GaO (Imm2) by r2SCAN -> phonon thermal conductivity κph in the direction where it is highest, from the Boltzmann equation with r2SCAN at 300 K 43.22 W m-1 K-1
Fe3Pd (Fm-3m) by G0W0 from PBEsol -> inelastic lifetime τ of 2 eV electrons from PBEsol-based G0W0 2.1 fs, hot-electron inelastic scattering length at 2 eV by G0W0 starting from PBEsol 0.9 nm, hot-electron inelastic scattering length at 5 eV by G0W0 starting from PBEsol 0.9 nm, hole lifetime at 2 eV (G0W0 on PBEsol) 3.4 fs, hole λ_inel (2 eV, G₀W₀ on PBEsol) 0.6 nm, IMFP of majority-spin electrons relative to minority-spin electrons at 2 eV (single-shot GW, PBEsol orbitals) 28.2
Mn2NaTe3 (P63/mmc) by r2SCAN+DMFT at 600 K with no U on the anions and a fixed double counting -> DMFT-calculated visible light transmission (VLT) through a 10 nm metal layer 45 %, computed paramagnetic-state gap in the dynamical mean-field theory calculation of optical properties 0.0 eV, conductivity spectral weight from 0 to 0.5 eV in DMFT, normalised to its band-theory value 103 %, α(5000 nm) from DMFT 16.0 per μm, DMFT reflectance at 5000 nm 72 %, solar-weighted absorptance of a smooth, flat surface from dynamical mean-field theory 61 %
C3Cr2Mn (P-62m), without spin polarization by r2SCAN -> bulk elastic modulus 368 GPa